Simulation summary

1. As2 Se3 [C2/m, #12], Nb on the As site, 4i Wyckoff site, 6 Se neighbours, mean distance 2.68 Å: r2SCAN+rVV10 distance from the Nb atom to its nearest neighbour, Se (charge +2) 2.45 Å, displacement of the Nb atom from the lattice site (charge +2) 0.03 Å, distance from the Nb atom to its nearest neighbour, Se (charge +1) 2.54 Å, displacement of the Nb atom from the lattice site (charge +1) 0.10 Å, distance from the Nb atom to its nearest neighbour, Se (charge -1) 2.46 Å, displacement of the Nb atom from the lattice site (charge -1) 0.21 Å